First-principles data

Calculations on Hf2ZrS6 (space group C2/m) with r2SCAN+rVV10 yield a theoretical bandgap of 1.18 eV.
With r2SCAN and r2SCAN+rVV10, we obtain for hexagonal AsKZn (space group #194) an electronic dielectric constant of 8.27, an ionic dielectric constant ε_ion of 3.32, an index of refraction (n) of 2.88, a birefringence magnitude of 1.123, a normal-incidence reflectance below the band gap of 0.234 and an electronic polarizability volume of 13.0 Å³ per formula unit.
Calculations on tetragonal GdRbTe₄ (space group #125) with r2SCAN+rVV10 yield an average second-order on-site IFC of Rb atoms of 28 N/m, an average second-order on-site IFC of Gd atoms of 101 N/m and an average second-order on-site IFC of Te atoms of 82 N/m.
Calculations on monoclinic Ba₃Bi₄Sc₂ (space group #12) with r2SCAN+rVV10 yield an rms displacement of Bi along the a axis at 298 K of 0.119 Å, a r.m.s. amplitude of vibration of bismuth parallel to the b axis at 298 K of 0.116 Å and an rms thermal displacement of Bi atoms parallel to c at 298 K of 0.123 Å.